Calculated properties

Compound & Space group & Theory & Remark & Energy relative to the Cmce phase [meV per atom] \\
\hline
alpha-cristobalite SiO₂ & - & MACE-MPA-0 (machine-learned potential) & - & -7.94 \\
CoSi2 & I4/mmm & DFT-LDA & doubtful: it includes the strain energy of another functional's geometry & 363.4 \\